Computed values

Crystal  Symmetry  Case  Theory  Remark  Result
Ru(0001) surface reaction step RuCl2(CO)3(s) + AlH2(s) → RuCl(CO)3(s) + AlH2Cl(s), with (s) denoting an adsorbed surface species  -  -  harmonic transition-state theory on RPBE//rev-vdW-DF2  a ligand is bound by another atom than usual; the barrier may be too low, as DFT didn't follow the whole path  log10 of the reverse rate constant in s⁻¹ at 300 °C, per site at unit coverages 0.8
GeH4-adsorbed hydroxylated wurtzite ZnO(0001) slab with 5.6 bridging OH/nm²  -  molecular adsorbate, areal density 0.92 nm⁻²  r2SCAN+rVV10  the slab has an unscreened polarization field  adsorbate net charge from Bader analysis -0.01 e; change in vacuum level on adsorption 0.07 eV
amorphous indium gallium zinc oxide with an atomic ratio of In:Ga:Zn = 10:1:1  -  nearest metal to an H on metal at interstitial H (charge -1)  r2SCAN ΔSCF  not checked against measurements; a learned potential made the glass; some sites aren't minima in HSE06; some sites include a lasting rearrangement of the glass; most sites probably have a lower form  1σ spread of the In 3d core-level binding-energy shift over 24 sites where that atom is In 0.24 eV
Ti transport along the coincidence interface of Cu(111) with Ru(0001)  -  13:12 coincidence cell, rotation angle 16.1°, Ru strained by -2.7% and -2.7%  DFT-PBEsol  the same calculation in r2SCAN missed its lab check; an idealized interface  energy penalty for substitutional occupancy by Ti relative to its most stable state there 0.00 eV; energy of the Ti–vacancy pair on the Cu lattice sites above the Ti ground-state configuration there 0.87 eV
the aqueous cleavage of the Y-O bond of Y(OH)2(H2O)-OSi(OH)3 (a cluster model of a silicate of Y) by water  -  3 further explicit waters, in pure water, hydrolysis  LC-ωPBE-D3(BJ)/SMD//B3LYP-D4  this method missed its lab check; the metal has fewer neighbors than in many solids, so may react far more easily than its film; the metal may hold too few waters; ωB97M-V's barriers on metals are below measured ones; forms with a further bridge, which can be much lower, were left out  activation free energy at 25 °C (largest rise from the reactants or any earlier minimum) 30.1 kJ/mol; log10 of the reaction rate per bond in 1/s from the Eyring equation for pure water at 25 °C 7.5
otherwise hydrogen-covered (0001) face of GaN subjected to −3.0% strain parallel to the surface  -  reaction NH3(g) + CH3* → NH2* + CH4(g) (exchange with a surface group; the molecule's H atom bonds to the surface group's C atom, and the rest of the molecule stays on the surface) at a surface Ga atom, 3/4 ML H, with an H-terminated Ga neighbour, 0.99 nm² supercell  r2SCAN+rVV10  not checked against measurements; includes a rearrangement after desorption  desorption energy E_des (gaseous product) -0.23 eV
the first transition state in the aqueous oxidation of the Si-P bond of Si(OH)3-PH2 (a cluster model of phosphorus-doped silicon) by HO2⁻  -  3 further explicit waters, etchant at 1 mol/L, multistep oxidation; at this point: Si-O forms  B3LYP-D4/C-PCM  -  interatomic distance r(Si-P) for the bond to the departing group 2.266 Å; imag. freq. (abs. value) 125 1/cm; length of the forming Si–O bond 2.302 Å; ∠(incoming group···central atom–leaving group) 78 deg
free-standing TiO2(110) thin film (rutile, P42/mnm, 6 cation layers)  -  2×1 surface cell, unpassivated surfaces, 2 Ga_Ti and 1 V_O per 38 Å² supercell, dopants in the central layers of the slab  r2SCAN on r2SCAN+rVV10 geometries  not checked against measurements  solution energy (taking up β-Ga2O3 and giving off rutile TiO2) 0.900 eV per Ga; absolute change in vacuum-level offset upon doping 0.37 eV
AlCp adsorbed on Al/Ru-terminated RuAl(110)  -  -  optB88-vdW//rev-vdW-DF2  the same calculation in rev-vdW-DF2 missed its lab check on binding energies; an adsorbate's ring lies on the surface, and has nearly left its metal  ΔG of adsorption at 200 °C and a pressure of 10 Pa, harmonic adsorbate model -1.48 eV; ΔG of adsorption at 300 °C and a pressure of 10 Pa, harmonic adsorbate model -1.20 eV; ΔG of adsorption at 400 °C and a pressure of 10 Pa, harmonic adsorbate model -0.92 eV
α-cristobalite SiO2(101) with 4.9 × 10¹⁴ F atoms per cm²  -  ligand transfer F* + HCOOH → HCOO* + HF, which hands HCOO to a top Si atom (originally bonded to 3 O and 1 F), 1.63 nm² surface cell  transition-state theory on HSE06-D3(BJ)//r2SCAN+rVV10  r2SCAN+rVV10 missed its lab check on barriers; the products lie above the transition state  log10 r (r in s⁻¹ per free site) from the gas phase at 1 Torr, 150 °C -5.0; log10 r (r in s⁻¹ per free site) from the gas phase at 1 Torr, 250 °C -3.9; log10 r (r in s⁻¹ per free site) from the gas phase at 1 Torr, 350 °C -3.2; log10 of the surface reaction rate constant in s⁻¹ at 150 °C, from the adsorbed state 1.6; log10 of the surface reaction rate constant in s⁻¹ at 250 °C, from the adsorbed state 3.4; log10 of the surface reaction rate constant in s⁻¹ at 350 °C, from the adsorbed state 4.6
amorphous In-Zn mixed oxide with a molar In-to-Zn ratio of 1:2  -  O atom (bonded to 2 In and 2 Zn; 3.50 Å from the defect) at an O vacancy (charge +2; the missing O was bonded to 1 In and 3 Zn; nearest metals Zn at 1.9 Å, Zn at 2.3 Å, In at 2.3 Å, Zn at 2.6 Å and Zn at 2.9 Å)  DFT-r2SCAN  not checked against measurements; a learned potential made the glass; without the cell's charged background, about 0.2 eV higher per unit of positive charge; with the core hole its sign may differ  O 1s binding energy shift in the initial-state approximation, relative to the O mean in the pristine film 0.05 eV; change in the atom's initial-state O 1s binding energy on introducing the defect -0.08 eV
clean (111) surface of iridium  -  band of the Si-Cl stretch of Cl bonded to Ir and Si (mixed with the symmetric Ir-Si stretch of SiH bonded to Cl and two Ir; the higher in wavenumber of 2 such; one mode per cell) at the reacting site before the step SiH2Cl* → SiH2* + Cl* (earlier: SiH2Cl2 dissociates at its bond to Cl), cell area 1.0 nm²  DFT-PBEsol  such values missed their lab check in r2SCAN+rVV10; one H had left the Si atom beforehand, which the equation doesn't show  harmonic frequency 444 1/cm
a free-standing (001) film of 6 cation layers cut from monoclinic (P21/c) ZrO2  -  2×1 cell, bare, doped with 1 Ta for Zr and 1 N for O per 54 Å² cell, dopants in the outermost cation layer  LDA on r2SCAN+rVV10 geometries  the same calculation in r2SCAN+rVV10 missed its lab check  E_seg relative to the middle of the film (negative means favorable) -0.629 eV per Ta
Ni(CO)3 adsorbed on the Ni (111) facet  -  -  RPBE//rev-vdW-DF2  the same calculation in rev-vdW-DF2 missed its lab check; some starts fell apart, so it may be short-lived  ΔE_form (ref. Ni(s), CH4(g), H2O(g), H2(g)) 5.20 eV
amorphous indium gallium zinc oxide with an atomic ratio of In:Ga:Zn = 1:3:6  -  Zn atom (with a share of the trapped electrons; neighbours O at 1.85, 1.85 and 1.99 Å; nearest metal Ga at 2.83 Å; 2.65 Å from the defect) at an O vacancy (charge 0; the missing O was bonded to 4 Zn; nearest metals Zn at 1.6 Å, Zn at 1.8 Å, Zn at 1.9 Å, Zn at 2.6 Å and Ga at 3.5 Å)  LAK ΔSCF on r2SCAN geometries  not checked against measurements; a learned potential made the glass  Zn 2p BE shift vs. mean Zn BE of the defect-free film 0.41 eV
amorphous In-Ga-Zn oxide (In:Ga:Zn = 3:2:1)  -  O atom (bonded to 1 In, 1 Ga and 1 Zn at 1.79 to 2.06 Å), defect-free, quenched sample 6  r2SCAN with semicore states  such values missed their lab check; a learned potential made the glass; the sign means little, as η is near 1  ¹⁷O NMR quadrupolar coupling parameter C_Q -3.49 MHz
GaP (gallium phosphide)  -  Co_Ga, net magnetization 2 μB (q = 0), 3 μB (q = -1)  DD-r2SCAN  depends on the cell's size  configuration-coordinate difference ΔQ between the q = 0 and q = -1 equilibrium geometries 0.82 amu^½ Å; max. atomic displacement, 0/-1 0.03 Å
amorphous Ga-Zn oxide (Ga:Zn = 2:1)  -  O atom (neighbours Ga at 1.77 Å (which has 4 O), Ga at 1.85 Å (3 O), Zn at 2.20 Å (5 O); 3.14 Å from the defect) at an O vacancy (charge 0; the missing O was bonded to 2 Ga and 2 Zn; nearest metals Ga at 1.6 Å, Ga at 1.8 Å, Zn at 2.5 Å, Zn at 2.6 Å and Zn at 2.8 Å), 1 eV broadening, energy scale calibrated to ZnO's measured peak  LAK with a full core hole on r2SCAN geometries  not checked against measurements; a learned potential made the glass  O K-edge absorption intensity at the top of peak 1 of 4 (as a cross section) 0.76 Mb; oxygen K-edge photoabsorption cross section at peak 2 of 4 0.93 Mb; maximum cross-section of the 3rd of 4 peaks in the O K-edge absorption spectrum 0.72 Mb; σ_abs at the 4th of 4 O K-edge maxima 0.46 Mb
thermal ALD of WSi2 on Si-terminated tetragonal WSi2(112) from WOCl4, then SiH3CH3  -  doses: 10 Pa for 2 s then 100 Pa for 10 s, with 5 s purges  a mean-field microkinetic model on RPBE//rev-vdW-DF2 (worse than guessing on published processes)  this model missed its lab check; some by-products' volatility is assumed; saturation is unsure, as dense layers rebuild the surface; no growth of WSi2, with solid SiO2 favoured; that may be false, as this functional puts deposition too far uphill  net growth per cycle (GPC) of Si at 300 °C 0.00 atoms/nm²; net growth per cycle (GPC) of W at 300 °C 0.023 atoms/nm²
amorphous In-Ga-Zn oxide (In:Ga:Zn = 2:1:3)  -  hydroxyl's O at interstitial H (charge -1; with two electrons trapped on metals)  LAK ΔSCF on r2SCAN geometries  a learned potential made the glass; most sites may ionize in a larger cell; some sites aren't minima in HSE06; most sites include a lasting rearrangement of the glass; most sites are probably less stable than at charge +1  dispersion (1 s.d.) of oxygen 1s core-level shifts among 29 sites 0.46 eV
amorphous InGaZnO4 with 6.9 OH/nm²  -  reaction O-H* + O-AlEt2* → (O)2AlEt* + C2H6 (later ligand exchange; following O-H* + AlEt3 → O-AlEt2* + C2H6; the grafted Al is bonded to one O and one OH of the surface), 1.16 nm² surface cell  r2SCAN+rVV10  this method missed its lab check on barriers; one patch of a glass that a learned potential made; other bonds change too; the path ends above the lowest product, and the step's own rise may be far lower; the products lie above the transition state; the saddle covers only part of the step  energetic span of the reaction path, desorption included (largest rise from any state to a later one) 1.18 eV
antipolar o-Hf0.5Zr0.5O2 (Pbca) with 3.12% of cation sites occupied by Ba and 6.25% by Ta  -  relaxed lattice parameters and positions (zero stress), one Zr15Hf14Ta2BaO64 SQS, no configurational averaging  HSE06 on r2SCAN+rVV10 geometries  not checked against measurements  calculated band gap (counting any defect levels) 4.85 eV
fully NH-covered TiN(111), with NH on the N sites that continue the bulk lattice  -  surface N atom (bonded to H and 3 Ti, and to Zr of the adsorbate; donating an H bond to Cl; 0.1 Å above the adsorbate-free surface's top heavy atom; one of 3 alike) beside intact adsorbed ZrCl4, θ = 1.08 nm⁻²  r2SCAN ΔSCF on r2SCAN+rVV10 geometries  its lab check passed, but had no case like this; an idealized termination  binding energy of the N 1s photoemission line (zero at the Fermi level, calibrated using one measured line) 396.85 eV; N 1s binding energy shift relative to the substrate peak -0.37 eV; initial-state contribution to the N 1s core-level shift relative to the substrate peak -0.85 eV; final-state (screening) contribution to the N 1s binding energy shift from the substrate line 0.48 eV
post-reaction complex for the gas-phase silyl transfer InCl3 + Si2Cl6 → In(SiCl3)Cl2 + SiCl4  -  in the singlet electronic state  ωB97X-D3(BJ)  -  relative entropy at 298 K and 1 bar (vs. separated reactants) -156.6 J/(mol K); Hirshfeld fragment charge (first reactant) -0.15 e
aminated monoclinic HfO2(001), with 3.8 bridging NH2 and 3.8 bridging OH per nm², then modified (NH2 replaced by Cl: 0.9 per nm²)  -  recoil ejection of HfCl from the surface, whole HfCl group kicked along the outward surface normal, 5 Hf–O bonds to the surface, group's Hf atom 2.54 Å below the topmost atom, 1.06 nm² cell, 0 K  HSE06 on r2SCAN geometries  not checked against measurements  E_removal (neutral HfCl to infinite separation, unrelaxed) 20.08 eV
interstitial O near the interface of Al2O3 on GaN(0001)  -  0.1 Å into the amorphous Al2O3 from interface 2, the N face, (000-1), of GaN against Al2O3, bonded to 3 Al at charge 0, bonded to 3 Al at charge -2  DFT-HSE06  one site in one model; the defect moves or rebonds away from this site; its depth differs with its charge; this method missed its lab check  Fermi contact coupling of 17O at the atom carrying the most spin, charge state -1 -49.0 MHz
gaseous LaH(tBu)2⁻  -  doublet, rearranged, anion of: bis(tert-butyl)hydridolanthanum  ωB97X-D3(BJ)  -  ZPE correction 6.572 eV
H_i defect in amorphous In-Al-Zn oxide, cation ratio In:Al:Zn = 3:1:2  -  mean across samples  DFT-r2SCAN  a learned potential made the glass; the activation energy is too high, to judge by measurements on In-Ga-Zn oxides  percolation barrier for migration, referenced to the deepest site, charge +1 1.33 eV
the reaction AlH(CH3)2* → Al(CH3)2* + H* on Al/Ir-terminated IrAl(110) precovered with 7.8 Cl per nm²  -  1.02 nm² cell  optB88-vdW//rev-vdW-DF2  the same calculation in rev-vdW-DF2 missed its lab check on clean surfaces' barriers; an adsorbed state may be short-lived; it may split as it lands; the saddle has no imaginary mode on a rigid slab; the layer rearranges into a higher form than its reference, and a lower one may exist; the saddle is mainly another motion than the bond's breaking  activation energy (Ea) relative to the adsorbed reactant state 0.14 eV
polar orthorhombic (Pca21) ZrO2 with Lu on 6.25% of the cation sites and compensating vacancies on 1.56% of the O sites  -  (001) film at 0% biaxial strain, one quasi-random Zr30Lu2O63 cell, lowest unconstrained path found for polarization reversal in 32 formula units  DFT-r2SCAN  not checked against measurements  activation barrier for ferroelectric switching 28.6 meV per formula unit
ferroelectric LiTaO3  R3c  Pt on Ta's site  r2SCAN with HSE06 band edges  a further charge may be stable; the carriers may be the host's own; a charge may not be stable  highest stable charge q 3 e
tetragonal (P42/nmc) HfO2 with La on 6.25% of the cation sites and Ta on 6.25% of the cation sites  -  clamped to the polar phase's (001) plane at -2% biaxial strain, in its own lowest orientation, one quasi-random Hf28La2Ta2O64 cell  r2SCAN+rVV10  the tetragonal cell is distorted, and is tetragonal only on average  average bond length of Ta 1.958 Å